Computed values

| Compound | Space group | Theory | Cell volume per atom [Å^3/atom] |
|---|---|---|---|
| triclinic AuGaTe3 | P-1, no. 2 | PBEsol | 28.8 |
| monoclinic LaZrTe3 | C2/m, no. 12 | r2SCAN | 31.7 |
| orthorhombic CsHg2GaSe4 | I222, no. 23 | HSE06 | 34.2 |
| monoclinic RuPt4NiSi4 | Pm, no. 6 | r2SCAN | 14.3 |